Simulation summary

Compound; System; Functional; Remark; Binding energy Eb of the aluminum 2p3/2 level with respect to the vacuum level of the surface without adsorbates (calibrated to one measured line) [eV]
bare α-Al2O3(0001); "surface Al atom (bonded to 3 O, and to N of the adsorbate; 0.5 Å above the adsorbate-free surface's top heavy atom) beside the adsorbed product of the step SiMe3(NMe2) → SiMe3* + NMe2*, coverage 0.73 per nm²"; r2SCAN ΔSCF on r2SCAN+rVV10 geometries; "its lab check passed, but had no case like this; its calibration, in a metal, may not carry over; the product may have lower forms"; 77.10